We ran DFT (r2SCAN) on CdS (space group R3m) (at 4.5 GPa) and found that its hole conductivity effective mass (directional harmonic mean) is 0.385 m_0. When CdS (P63mc) at ambient pressure is measured, the hole mass is 0.8 m_e (300 K).